| Formula | Symmetry | Functional | Volume [Å³/atom] |
|---|---|---|---|
| monoclinic Ba8PdAg2Au | #10 | r²SCAN | 49.4 |